AcCl₃ in P6₃/m, oxygen incorporated on the chlorine sublattice (OCl) | HSE06 hybrid DFT | E(2+/1+) - E_VBM: 0.04 eV | E_CBM - E(2+/1+): 6.33 eV | E(1+/0) - E_VBM: 1.68 eV | E_CBM - E(1+/0): 4.69 eV | E(0/1-) - E_VBM: 1.70 eV | E_CBM - E(0/1-): 4.67 eV